Computed values

Within LAK ΔSCF on r2SCAN geometries, a Ga atom (with a share of the trapped electrons; neighbours O at 1.91, 1.92, 2.10 and 2.17 Å; nearest metal Ga at 2.40 Å; 4.66 Å from the defect) at interstitial H (charge -1; as a hydroxyl; nearest metals Ga at 2.3 Å, Ga at 2.4 Å, Ga at 2.4 Å, Zn at 2.7 Å and Ga at 3.1 Å) in amorphous Ga-Zn mixed oxide with a molar Ga-to-Zn ratio of 5:1 (remark: not checked against measurements; a learned potential made the glass; metals trap two of the electrons; includes a lasting rearrangement of the glass; without the cell's charged background, about 0.2 eV higher per unit of positive charge) is found to have a Ga 2p XPS binding energy shift vs. the mean over Ga atoms in the defect-free film of -0.46 eV.